{"formula": "monoclinic Hg6SeTe5", "sg": "P2, no. 3", "case": "arsenic atom occupying a tellurium lattice site (site 1 of 3), 1 in 10", "xc": "HSE06", "remark": "doubtful: it includes the strain energy of another functional's geometry", "substitution energy [eV]": 1.39}
{"formula": "orthorhombic CuGeO3", "sg": "Pmma", "case": "Ag substituting for Ge, 1 in 8", "xc": "HSE06+D3(BJ)", "remark": "not the ground state; doubtful: it includes the strain energy of another functional's geometry", "substitution energy [eV]": 9.15}
{"formula": "KCNSe", "sg": "P21/c", "case": "Na substituting for K, 1 in 8", "xc": "PBEsol+D3(BJ)", "remark": "doubtful: it includes the strain energy of another functional's geometry", "substitution energy [eV]": 0.37}
{"formula": "BaSi2", "sg": "P4332", "case": "Ti substituting for Ba, 1 in 8", "xc": "HSE06", "substitution energy [eV]": 2.05}
{"formula": "L21 TaCo2Al", "case": "gold atom occupying a cobalt lattice site, 1 in 16", "xc": "LDA", "remark": "doubtful: it includes the strain energy of another functional's geometry", "substitution energy [eV]": 1.75}
{"formula": "ordered Hf0.8Zr0.2S1.6Te0.4", "case": "phosphorus atom occupying a sulfur lattice site (site 2 of 4) in a sheet, 1 in 24", "xc": "PET-MAD-S 1.6 (machine-learned potential)", "substitution energy [eV]": 2.26}
{"formula": "hexagonal BaHf3N4", "sg": "P63/mmc, no. 194", "case": "phosphorus atom occupying a nitrogen lattice site (3-fold site), 1 in 24", "xc": "r²SCAN+SOC", "remark": "doubtful: it includes the strain energy of another functional's geometry", "substitution energy [eV]": 2.19}
{"formula": "Fe2Si", "sg": "P-62m", "case": "Cu substituting for Fe (13-fold site), 1 in 18", "xc": "PET-OMat-S (machine-learned potential)", "substitution energy [eV]": 0.65}
{"formula": "orthorhombic In6P5As", "sg": "Pmm2, no. 25", "case": "aluminum atom occupying an indium lattice site (site 4 of 4), 1 in 12", "xc": "AM05", "remark": "doubtful: it includes the strain energy of another functional's geometry", "substitution energy [eV]": -0.50}
{"formula": "4Hb-tantalum diselenide", "case": "tin atom occupying a selenium lattice site (site 2 of 2), 1 in 24", "xc": "MS-PBEl", "remark": "doubtful: it includes the strain energy of another functional's geometry", "substitution energy [eV]": 2.29}
{"formula": "Mg5Sc6Al", "sg": "Cmmm", "case": "Ag substituting for Mg (next to 6 Mg and 8 Sc), 1 in 15", "xc": "PET-OMat-S (machine-learned potential)", "substitution energy [eV]": -0.35}
{"formula": "PtSSe", "case": "bromine atom occupying a selenium lattice site in a sheet, 1 in 12", "xc": "HSE06", "remark": "doubtful: a missing or small moment may come from starting with too little spin, or none", "substitution energy [eV]": 1.46}
{"formula": "VRh3", "sg": "Pm-3m", "case": "Mn substituting for V, 1 in 8", "xc": "PBEsol", "substitution energy [eV]": 1.16}
{"formula": "Zr4AuIn3", "sg": "P4/mmm", "case": "Hf substituting for Zr (next to 8 In and 4 Zr), 1 in 16", "xc": "r²SCAN+SOC", "remark": "doubtful: it includes the strain energy of another functional's geometry", "substitution energy [eV]": 0.38}
{"formula": "hcp silver", "case": "substitutional copper, 1 in 36", "xc": "r²SCAN+SOC", "substitution energy [eV]": 0.43}
{"formula": "monoclinic Ba3In2Ge4", "sg": "C2/m, no. 12", "case": "antimony atom occupying a germanium lattice site (next to 3 In), 1 in 12", "xc": "PBEsol", "substitution energy [eV]": -0.28}
{"formula": "YPd9In2", "sg": "P4/mmm", "case": "Ni substituting for Pd (site 4 of 4), 1 in 18", "xc": "PET-OMat-S (machine-learned potential)", "substitution energy [eV]": 0.79}
{"formula": "monoclinic Ba3Ga2Si4", "sg": "C2/m, no. 12", "case": "copper atom occupying a gallium lattice site, 1 in 6", "xc": "r2SCAN", "substitution energy [eV]": -0.06}
{"formula": "tetragonal ordered In0.4Al0.6P", "sg": "I-4m2, no. 119", "case": "sulfur atom occupying a phosphorus lattice site (next to 4 In), 1 in 25", "xc": "LDA", "remark": "doubtful: it includes the strain energy of another functional's geometry", "substitution energy [eV]": 0.04}
{"formula": "chalcopyrite silver gallium selenide", "case": "rhenium atom occupying a gallium lattice site, 1 in 8", "xc": "LDA", "remark": "doubtful: it includes the strain energy of another functional's geometry", "substitution energy [eV]": 4.14}
{"formula": "A15 niobium-tin", "case": "bismuth atom occupying a niobium lattice site, 1 in 24", "xc": "SevenNet-0 (machine-learned potential)", "substitution energy [eV]": 2.01}
{"formula": "trigonal LaRhSn", "sg": "P31m, no. 157", "case": "bismuth atom occupying a tin lattice site, 1 in 9", "xc": "SevenNet-l3i5 (machine-learned potential)", "substitution energy [eV]": 0.20}
{"formula": "orthorhombic W2TiMoSe8", "sg": "Pmm2, no. 25", "case": "bromine atom occupying a selenium lattice site (next to 1 Mo and 2 W), 1 in 16", "xc": "rVV10", "substitution energy [eV]": 0.43}
{"formula": "BeAs2", "sg": "C2/c", "case": "P substituting for As (site 2 of 5), 1 in 16", "xc": "LAK", "remark": "doubtful: it includes the strain energy of another functional's geometry", "substitution energy [eV]": -0.11}